Within rev-vdW-DF2, the reaction 5 MoOCl4(g) + 8 SiH3N(CH3)2(g) → Mo5Si3(s) + 5 SiCl4(g) + 3 CH3NCH2(g) + 5 HCN(g) + 5 CO(g) + 26 H2(g) (remark: this method missed its lab check, putting depositions too far uphill) is found to have an electronic contribution to the reaction energy of 10.71 eV, a reaction free energy ΔG(T = 200 °C, p_i = 1 bar for each gas) of -11.80 eV, a reaction free energy ΔG(T = 300 °C, p_i = 1 bar for each gas) of -15.62 eV and a reaction free energy ΔG(T = 400 °C, p_i = 1 bar for each gas) of -19.48 eV.
Within r²SCAN, an O atom (bonded to 1 In and 2 Ga; 2.85 Å from the defect) at interstitial H (charge +1; as a hydroxyl; nearest metals Ga at 2.4 Å, Ga at 2.5 Å, Ga at 2.9 Å, Ga at 2.9 Å and In at 3.4 Å) in a-InGaZnO (In:Ga:Zn = 2:3:1) (remark: such values missed their lab check; a learned potential made the glass) is found to have a nuclear quadrupole coupling constant C_Q of ¹⁷O of 6.10 MHz and a quadrupolar asymmetry of 0.69.
Within r²SCAN, Au migration by the vacancy mechanism in IrAl in Pm-3m (on Ir's site, paired with a vacancy of Ir) (remark: not checked against measurements; the ideal crystal is unstable in this method) is found to have an E_b(solute–vacancy), with E_b > 0 for attraction of -0.05 eV.
S_{i} migration in rhodium silicide (RhSi) in Pnma, No. 62 (sulfur substitutes for and ejects a lattice silicon atom during migration, along [010], where diffusion is fastest) was studied in r2SCAN+rVV10 + harmonic transition-state theory on rescaled r2SCAN geometries and vibrations (remark: not checked against measurements; most of the impurity would be trapped at vacancies, so a measured diffusivity would be lower), where its log₁₀[D(100 °C)/(m² s⁻¹)] equals -24.2, its log₁₀[D(400 °C)/(m² s⁻¹)] equals -16.0, its log₁₀[D(800 °C)/(m² s⁻¹)] equals -12.2, its Arrhenius activation energy E_a of diffusion at 400 °C equals 1.36 eV and its base-10 logarithm of the Arrhenius prefactor for diffusion in m²/s at 400 °C equals -5.8.
A Si atom (bonded to 3 N at 1.74 to 1.82 Å and 1 Si at 2.44 Å; 1.8 Å from the defect's centre; 4.6 Å into the amorphous Si3N4 from the interface at the metal face (0001) of Al0.25Ga0.75N) at an N vacancy (charge +1; 5.3 Å into the amorphous Si3N4 from the interface at the N face (000-1) of Al0.25Ga0.75N) in a stack of Al0.25Ga0.75N capped with Si3N4 on its polar surfaces was studied in r2SCAN ΔSCF on HSE06 geometries (remark: atoms' shifts narrowly missed their lab check; one small model of the interface; includes a wider rearrangement of the stack; the frozen core made Si's shifts 12% too large in test molecules), where its Si 2p BE shift (reference: mean peak position inside the amorphous Si3N4, defect absent) equals -0.77 eV.
A top Sn atom (originally bonded to 6 F) carrying 1 acnac (the surface has 1 F fewer; acnac = 4-iminopent-2-en-2-olate) on SnF4(001) surface (1.65 nm² supercell) was studied in r2SCAN+rVV10, where its Bader charge on Sn equals 2.73 e, its summed ligand Bader charge equals -0.37 e, its outward relaxation of the Sn atom equals 0.38 Å, its smallest bond length linking the tin atom to the surface equals 2.12 Å and its number of surface bonds retained by the Sn atom equals 4.
Within r2SCAN + T-matrix and Boltzmann transport, Cu on Hf's site in monoclinic HfO2 in P21/c (charge -2, 1 unpaired electron, Cu relaxed off the site, no free-carrier scattering, 1e20 defects/cm³, averaged over directions) (remark: this method missed its lab check on dopants that give free carriers; the defect's scattering is probably a little low; leaves out scattering by the defect's spin or reorientation; the host's anharmonic force constants fit less well than usual) is found to have a lattice thermal conductivity (T = 300 K, boundary mean free path Λ_b = 20 nm) of 4.58 W m⁻¹ K⁻¹, a lattice thermal conductivity (T = 300 K, boundary mean free path Λ_b = 100 nm) of 6.70 W m⁻¹ K⁻¹ and a lattice thermal conductivity (T = 300 K, boundary mean free path Λ_b = 1000 nm) of 9.13 W m⁻¹ K⁻¹.
CoFe in Pm-3m (in tension along [110], other stresses relaxed) was studied in GGA-PBEsol (remark: past the first instability in PBEsol), where its strain energy at 15% tensile strain equals 179.0 meV per atom, its strain energy at 17.5% tensile strain equals 233.2 meV per atom, its strain energy at 20% tensile strain equals 290.7 meV per atom, its strain energy at 22.5% tensile strain equals 350.4 meV per atom, its strain energy at 25% tensile strain equals 411.4 meV per atom and its strain energy at 27.5% tensile strain equals 472.6 meV per atom.